Compound & Functional & Interface energy [J/m²] \\
\hline
NbSi2 on GaAs(001) & DFT (r2SCAN) & 1.46 \\
PdTe2/4H-SiC(0001) Schottky contact & DFT (r2SCAN) & 1.23 \\
Ti4P3/6H-SiC(0001) Schottky contact & DFT (r2SCAN) & 2.01 \\
TaSi2 on Si(110), with segregated As & DFT (r2SCAN) & 1.47 \\